{"formula": "olivine-type Mn2SiS4", "case": "(100) surface plane", "xc": "r²SCAN", "E_vac − E_VBM [eV]": 5.86}
{"formula": "strontium gallium arsenide (Sr3Ga2As4)", "sg": "C2/c, monoclinic", "case": "anion: As", "xc": "r2SCAN+rVV10", "ΔE_hydrolysis (to AsH3) [eV per H₂O]": -0.79}
{"formula": "Sr3NiZn2", "sg": "Pnma", "xc": "r²SCAN", "ΔE_f [eV atom⁻¹]": -0.14}
{"formula": "Ca23MgZr4O32", "sg": "Cmmm", "xc": "r2SCAN0", "ΔE_f [eV atom⁻¹]": -3.32}
{"formula": "Zr3AgN", "sg": "Cmcm", "xc": "r²SCAN", "volumetric mass density [g/cc]": 7.41, "energy above the convex hull of competing phases [meV atom⁻¹]": -9, "cohesion energy [eV atom⁻¹]": 5.82, "density of states at the Fermi level [per eV per atom]": 0.66}
{"formula": "HfZrOs2", "sg": "Fm-3m", "case": "(211) surface", "xc": "r2SCAN+rVV10", "surface energy σ [J m⁻²]": 3.25}
{"formula": "CaPtIn intermetallic", "sg": "Pnma, orthorhombic", "case": "(010) surface plane", "xc": "r²SCAN", "remark": "on (010), O next to Ca, H to Pt", "energy of dissociatively adsorbed H2O with adjacent fragments, using the r²SCAN functional [eV]": -1.86}
{"formula": "lanthanum zinc tin oxide (La2ZnSnO6)", "sg": "P2_1/c, monoclinic", "case": "(010) surface plane", "xc": "r²SCAN", "surface energy σ [J m⁻²]": 1.20}